Simulation summary

We ran r²SCAN+rVV10 on a free-standing (111) film of 4 cation layers cut from polar orthorhombic (Pca21) Hf0.5Zr0.5O2 (polar axis c, Hf and Zr in alternate planes, with 4 H2O taken up on each face and 1 × (H⁺ taken off on the positive face and H⁺ added on the negative face) per 45 Å² cell) (remark: not checked against measurements) and found that its ⟨M–O⟩ bond length of 3-coordinated O at the positive polar (P⁺) termination is 2.13 Å, its mean net Bader charge of O coordinated to 3 metal atoms at the positive polar face is -1.31 e, its ⟨M–O⟩ bond length of 4-coordinated O at the positive polar (P⁺) termination is 2.19 Å, its mean net Bader charge of O coordinated to 4 metal atoms at the positive polar face is -1.34 e, its mean M–(μ_1-OH) distance on the P+ side is 2.16 Å and its mean atoms-in-molecules (AIM) charge of OH linked to 1 cation on the positively poled face is -0.71 e.
When a free-standing β-Ga2O3 (010) slab (C2/m phase) with 10 cation layers (7 adsorbed HF per face per 69 Å² surface unit cell, indices based on a 12.2 × 3.0 × 5.8 Å unit cell) is calculated with r²SCAN+rVV10 (remark: not checked against measurements), the mean surface M–(μ_3-O) bond distance is 1.89 Å, the ⟨q_Bader⟩ of surface O_3c is -1.28 e, the ⟨dM–OH⟩ for surface μ_2-OH is 1.91 Å, the avg. OH Bader charge (at the surface, bound to 2 cations) is -0.63 e, the average M–H2O bond length for surface H2O coordinated to 1 cation is 2.01 Å and the average q_Bader of surface H2O bound to 1 cation is 0.08 e.
We ran r²SCAN+rVV10 on a free-standing (011) slab of monoclinic (P21/c) HfO2 with 8 cation layers (after adsorption of 1 H2O per 37 Å² on each of the two surfaces) (remark: not checked against measurements) and found that its mean surface M–(μ_3-O) bond distance is 2.10 Å, its ⟨q_Bader⟩ of surface O_3c is -1.31 e, its average M–OH bond length for surface OH coordinated to 1 cation is 1.95 Å, its average q_Bader of surface OH bound to 1 cation is -0.66 e, its ⟨dM–OH⟩ for surface μ_2-OH is 2.19 Å and its avg. OH Bader charge (at the surface, bound to 2 cations) is -0.68 e.
We ran r²SCAN+rVV10 on an unsupported (211) nanosheet comprising 5 cationic layers of antipolar Pbca-ZrO2 (8 adsorbed H2O per face per 91 Å² surface unit cell, indices based on a 10.1 × 5.3 × 5.1 Å unit cell) (remark: not checked against measurements) and found that its mean surface M–(μ_3-O) bond distance is 2.13 Å, its ⟨q_Bader⟩ of surface O_3c is -1.31 e, its mean surface M–(μ_4-O) bond distance is 2.18 Å, its ⟨q_Bader⟩ of surface O_4c is -1.34 e, its average M–OH bond length for surface OH coordinated to 1 cation is 2.17 Å and its average q_Bader of surface OH bound to 1 cation is -0.70 e.
We ran r²SCAN+rVV10 on free-standing wz-ZnO(11-20) (bulk space group P6_3mc, thickness of 10 cation layers) (in-plane lattice: relaxed, reference area: as cut, surfaces: bare) (remark: not checked against measurements) and found that its mean surface M–(μ_3-O) bond distance is 1.89 Å and its ⟨q_Bader⟩ of surface O_3c is -1.21 e.
When a freestanding rutile-type TiO2 (P42/mnm) nanosheet with (100) faces and a thickness of 6 cation layers (2 by 2 cell, top and bottom faces each with 3 × (O removed, NH put in its place) per 54 Å² cell) is calculated with r²SCAN+rVV10 (remark: not checked against measurements; sensitive to the arrangement of H), the mean bond distance from O to its 3 nearest-neighbor cations at the surface where the vacuum level is higher is 1.97 Å and the mean Bader charge on O atoms coordinated to 3 cations on the higher-vacuum-level face is -1.22 e.
We ran r²SCAN+rVV10 on a free-standing (111) film of 5 cation layers cut from cubic (fluorite, Fm-3m) CeO2 (with 1 H2O taken up on each face per 51 Å² cell) (remark: not checked against measurements) and found that its mean surface M–(μ_3-O) bond distance is 2.35 Å, its ⟨q_Bader⟩ of surface O_3c is -1.19 e, its mean surface M–(μ_4-O) bond distance is 2.35 Å, its ⟨q_Bader⟩ of surface O_4c is -1.18 e, its average M–H2O bond length for surface H2O coordinated to 1 cation is 2.60 Å and its average q_Bader of surface H2O bound to 1 cation is 0.01 e.